Computed values

cubic InAl<sub>3</sub>P<sub>4</sub> (space group No. 215), substitutional Ni impurity at the In site, alloy with ordered site occupancies by DD-RSH-CAM -> distance between Ni and its nearest neighbor P in the 0 charge state 2.39 Å, displacement of Ni from the lattice site in charge state 0 0.02 Å, distance between Ni and its nearest neighbor P in the -1 charge state 2.40 Å, displacement of Ni from the lattice site in charge state -1 0.09 Å